Simulation summary

According to transition-state theory on ωB97M-V//r2SCAN+rVV10, the reaction O-H* + Mo(cht)(CO)3 → O-Mo(CO)3(cht·H)* (Mo(cht)(CO)3 = tricarbonyl(cycloheptatriene)molybdenum) at a full inhibitor layer of (dimethylamino)trimethylsilane (bound by SiMe3(NMe2) + H* → SiC3H9* + C2H7N; 2.8 per nm²), less one molecule per cell, on OH-terminated amorphous SiO2 (4.1 OH nm⁻²) (1.45 nm² surface unit cell, gas-phase pressure of 10 Pa) (remark: not checked against measurements; from a constrained structure, not a true saddle; one patch of a glass that a learned potential made; the slab has a lower form; with estimated vibrations) has a Arrhenius activation energy of the reaction from the adsorbed state (250 °C) of 1.43 eV, a log10 of the rate constant of the reaction from the adsorbed state in s⁻¹ (250 °C) of -1.2, a log10 of the reverse rate constant in s⁻¹ (250 °C) of 2.6 and a log10 of the forward rate per site in s⁻¹, ignoring the reverse reaction (250 °C) of -8.2.